Computed values

## the reaction Ir(cyclo[C(CH2)CHCHCHCH])* → Ir* + cyclo[C(CH2)CHCHCHCH]* on Ir(111)
harmonic transition-state theory on RPBE//rev-vdW-DF2 results
log10 kf(200 °C) in s⁻¹: -5.0
log10 kf(300 °C) in s⁻¹: -2.1
log10 kf(400 °C) in s⁻¹: -0.1
300 °C reverse rate constant per site at unit coverages, log10(k/s⁻¹): 4.2

## Al(CH3)F(ads) → Al(CH3)(ads) + F(ads) on NiAl(110) with mixed Al/Ni termination
harmonic transition-state theory on rev-vdW-DF2 results
remark: this method missed its lab check on barriers
log10 kf(200 °C) in s⁻¹: 5.5
log10 kf(300 °C) in s⁻¹: 7.0
log10 kf(400 °C) in s⁻¹: 7.9
300 °C reverse rate constant per site at unit coverages, log10(k/s⁻¹): 13.0

## migration of one CH3CH(CH2)CH3 group from surface-bound Al(CH3CH(CH2)CH3)3Br to surface-bound TiBr3 to produce Al(CH3CH(CH2)CH3)2Br* and Ti(CH3CH(CH2)CH3)Br3* on the Al-terminated Al3Ti(110) slab
harmonic transition-state theory on r2SCAN+rVV10//rev-vdW-DF2 results
remark: the same calculation in rev-vdW-DF2 missed its lab check on barriers; may include the slab's own magnetism; the program warned about an electronic state
log₁₀(k1/s⁻¹), forward step, per site with θ = 1 for each adsorbed reactant, T = 200 °C: 4.2
log₁₀(k1/s⁻¹), forward step, per site with θ = 1 for each adsorbed reactant, T = 300 °C: 5.6
log₁₀(k1/s⁻¹), forward step, per site with θ = 1 for each adsorbed reactant, T = 400 °C: 6.5

## CH3CHCH(ads) → CH3CCH(ads) + H(ads) on NiSi(111) with mixed Ni/Si termination
harmonic transition-state theory on rev-vdW-DF2 results
remark: this method missed its lab check on barriers
log10 kf(200 °C) in s⁻¹: 0.8
log10 kf(300 °C) in s⁻¹: 3.0
log10 kf(400 °C) in s⁻¹: 4.5
300 °C reverse rate constant per site at unit coverages, log10(k/s⁻¹): 2.6

## reaction H2* + F* → HF* + H* on Al-terminated γ-TiAl(110)
harmonic transition-state theory on optB88-vdW//rev-vdW-DF2 results
remark: the same calculation in rev-vdW-DF2 missed its lab check on barriers; only an estimate, as no saddle converged
log₁₀(k1/s⁻¹), forward step, per site with θ = 1 for each adsorbed reactant, T = 200 °C: -3.1
log₁₀(k1/s⁻¹), forward step, per site with θ = 1 for each adsorbed reactant, T = 300 °C: -0.6
log₁₀(k1/s⁻¹), forward step, per site with θ = 1 for each adsorbed reactant, T = 400 °C: 1.2
300 °C reverse rate constant per site at unit coverages, log10(k/s⁻¹): 8.5

## SiFI3* -> SiI3* + F* on PtSi(011) with Si termination, in the b < a < c setting
harmonic transition-state theory on r2SCAN+rVV10//rev-vdW-DF2 results
remark: the same calculation in rev-vdW-DF2 missed its lab check on barriers; a pose with a barely broken bond is lower; the path may rise further; only an estimate, as no saddle converged; further bonds break past the saddle
log10 kf(200 °C) in s⁻¹: 11.2
log10 kf(300 °C) in s⁻¹: 11.4
log10 kf(400 °C) in s⁻¹: 11.6
300 °C reverse rate constant per site at unit coverages, log10(k/s⁻¹): -3.9

## C-H bond scission in adsorbed CH to give C* + H* on Al/Ir-terminated IrAl(110)
harmonic transition-state theory on RPBE//rev-vdW-DF2 results
remark: the surface itself rearranges
log10 kf(200 °C) in s⁻¹: -2.8
log10 kf(300 °C) in s⁻¹: 0.0
log10 kf(400 °C) in s⁻¹: 1.9
300 °C reverse rate constant per site at unit coverages, log10(k/s⁻¹): 4.4

## reaction Si2* → 2 Si* on Al-terminated θ-CuAl2(001)
harmonic transition-state theory on RPBE//rev-vdW-DF2 results
remark: an earlier saddle may be higher; no saddle was found on the path
log10 kf(200 °C) in s⁻¹: 11.3
log10 kf(300 °C) in s⁻¹: 11.7
log10 kf(400 °C) in s⁻¹: 12.0
300 °C reverse rate constant per site at unit coverages, log10(k/s⁻¹): 6.3

## CHCHCCHCHO(ads) → CCHCCHCHO(ads) + H(ads) on the Ru(0001) surface
harmonic transition-state theory on RPBE//rev-vdW-DF2 results
log10 kf(200 °C) in s⁻¹: 9.8
log10 kf(300 °C) in s⁻¹: 10.5
log10 kf(400 °C) in s⁻¹: 11.0
300 °C reverse rate constant per site at unit coverages, log10(k/s⁻¹): 8.0

## CF2O(ads) → CFO(ads) + F(ads) on the W(110) surface
harmonic transition-state theory on rev-vdW-DF2 results
remark: this method missed its lab check on barriers; the saddle is mainly another motion than the bond's breaking
log10 kf(200 °C) in s⁻¹: 9.9
log10 kf(300 °C) in s⁻¹: 10.3
log10 kf(400 °C) in s⁻¹: 10.6
300 °C reverse rate constant per site at unit coverages, log10(k/s⁻¹): -6.7
log10 γ at 300 °C, γ = reaction probability per gas-surface collision: 0.0

## reaction HCl* + O* → OH* + Cl* on Si-terminated NiSi2(111)
harmonic transition-state theory on RPBE//rev-vdW-DF2 results
remark: the path may rise further; only an estimate, as no saddle converged
log₁₀(k1/s⁻¹), forward step, per site with θ = 1 for each adsorbed reactant, T = 200 °C: 10.3
log₁₀(k1/s⁻¹), forward step, per site with θ = 1 for each adsorbed reactant, T = 300 °C: 10.7
log₁₀(k1/s⁻¹), forward step, per site with θ = 1 for each adsorbed reactant, T = 400 °C: 10.9
300 °C reverse rate constant per site at unit coverages, log10(k/s⁻¹): -4.7

## MoO2Cl* → MoO2* + Cl* on the Si-terminated Mo5Si3(110) surface
harmonic transition-state theory on optB88-vdW//rev-vdW-DF2 results
remark: the same calculation in rev-vdW-DF2 missed its lab check on barriers; the saddle is mainly another motion than the bond's breaking
log10 kf(200 °C) in s⁻¹: 6.1
log10 kf(300 °C) in s⁻¹: 7.4
log10 kf(400 °C) in s⁻¹: 8.3
300 °C reverse rate constant per site at unit coverages, log10(k/s⁻¹): 6.0

## dissociation step *Al(CH3)F → *AlF + *CH3 on the (110) facet of CoAl terminated by both Al and Co
harmonic transition-state theory on r2SCAN+rVV10//rev-vdW-DF2 results
remark: the same calculation in rev-vdW-DF2 missed its lab check on barriers; the slab's lower magnetic state isn't used
log10 kf(200 °C) in s⁻¹: 10.7
log10 kf(300 °C) in s⁻¹: 10.9
log10 kf(400 °C) in s⁻¹: 11.0
300 °C reverse rate constant per site at unit coverages, log10(k/s⁻¹): 7.2

## ε-TaN(10-11) surface reaction Ta(CH3)2NCl2(ad) + H(ad) → Ta(CH3)NCl2(ad) + CH4(ad) (N termination)
harmonic transition-state theory on RPBE//rev-vdW-DF2 results
remark: a lower path, on which other bonds change too, may exist; a much lower path may exist
log₁₀(k1/s⁻¹), forward step, per site with θ = 1 for each adsorbed reactant, T = 200 °C: -5.1
log₁₀(k1/s⁻¹), forward step, per site with θ = 1 for each adsorbed reactant, T = 300 °C: -1.9
log₁₀(k1/s⁻¹), forward step, per site with θ = 1 for each adsorbed reactant, T = 400 °C: 0.4
300 °C reverse rate constant per site at unit coverages, log10(k/s⁻¹): -6.8

## dissociation step *Hf(HCl)(NH2)Cl3 → *Hf(NH2)Cl3 + *HCl on the (100) facet of HfN terminated by both Hf and N
harmonic transition-state theory on optB88-vdW//rev-vdW-DF2 results
remark: the same calculation in rev-vdW-DF2 missed its lab check on barriers; the program warned about an electronic state; freeing the products takes more than this barrier; a reactant or product has no intact minimum
log10 kf(200 °C) in s⁻¹: 10.1
log10 kf(300 °C) in s⁻¹: 10.5
log10 kf(400 °C) in s⁻¹: 10.7

## the reaction Si2H6* → SiH3SiH2* + H* on Si-terminated CoSi2(111) precovered with 5.4 SiCl per nm², 1.12 nm² cell
harmonic transition-state theory on RPBE//rev-vdW-DF2 results
remark: the reactant is unbound in this method, so this means little
log10 kf(200 °C) in s⁻¹: 2.1
log10 kf(300 °C) in s⁻¹: 3.8
log10 kf(400 °C) in s⁻¹: 4.9